According to PET-OMat-S (machine-learned potential), tetragonal RhTaNb₂ (P4/mmm) has a G_Hill of 49.34 GPa, an E_VRH of 136.5 GPa, an elastic constant C11 of 242.1 GPa, an elastic constant C12 of 195.4 GPa, an elastic constant C13 of 156.7 GPa and an elastic constant C33 of 255.8 GPa.